{"compound": "In-Ga-Zn oxide (amorphous, 2:1:2 metal atomic ratio)", "system": "O atom (neighbours In at 2.09 Å (which has 5 O), In at 2.12 Å (4 O), In at 2.23 Å (6 O), In at 2.47 Å (7 O); 2.52 Å from the defect) at an O vacancy (charge 0; the missing O was bonded to 3 In; nearest metals In at 1.8 Å, In at 1.9 Å, In at 2.5 Å, In at 3.2 Å and Zn at 3.5 Å), 1 eV broadening, energies calibrated against the measured ZnO peak", "method": "LAK with a full core hole on r²SCAN geometries", "remark": "not checked against measurements; a learned potential made the glass", "O K-edge XAS peak cross-section (1st of 3 peaks) [Mb]": 0.99, "cross section at the 2nd of 3 maxima in the O K-edge NEXAFS [Mb]": 0.61, "σ_peak (O K-edge XAS, peak 3 of 3) [Mb]": 0.38}
{"compound": "α-cristobalite SiO2(101) with 4.9 single silanols per nm²", "system": "surface Si atom (bonded to 3 O, and to F of the adsorbate; 1.4 Å below the adsorbate-free surface's top heavy atom) beside reacted F2 (split into F (on Si) and FHO (with OH from the slab, with no bond to the surface)), coverage 0.61 per nm²", "method": "r²SCAN ΔSCF on r²SCAN+rVV10 geometries", "remark": "its lab check passed, but had no case like this; other products may be lower", "binding energy E_b of the silicon 2p3/2 level with respect to the vacuum level of the surface without adsorbates (calibrated to one measured line) [eV]": 109.07, "Si 2p3/2 relative binding energy (substrate line set to zero) [eV]": 0.42, "Si 2p3/2 XPS shift due to initial-state effects, measured from the substrate's own peak [eV]": 0.17, "Si 2p3/2 final-state shift vs. the substrate line [eV]": 0.25}